Crystal	Case	Method	Result
gaseous Zn(OEt)2	name: diethoxozinc	ωB97X-D3(BJ)	Zn–O interatomic distance (central atom to ligand) 1.771 Å; angle subtended at Zn by two O atoms 175 degrees
first intermediate in the aqueous cleavage of the Zn-O bond of Zn(OH)(H2O)2-OZn(OH)(H2O)2 (a cluster model of an oxide of In, Ga, Zn or Sn, such as IGZO or ITO) by oxalic acid	3 further explicit waters, etchant at 1 mol/L, a path on which the metal first binds the new group; at this point: with the bond whole and a new group other than water on the metal	B3LYP-D4/C-PCM	Zn–O distance to the leaving group 1.994 Å
second transition state in the aqueous cleavage of the Zn-O bond of Zn(OH)(H2O)2-OZn(OH)(H2O)2 (a cluster model of an oxide of In, Ga, Zn or Sn, such as IGZO or ITO) by H2O2 (keeping its O-O bond)	3 further explicit waters, etchant at 1 mol/L, a path on which the metal first binds the new group; at this point: Zn-O breaks	B3LYP-D4/C-PCM	Zn–O distance to the leaving group 2.664 Å; unsigned wavenumber of the imaginary mode 88 cm^-1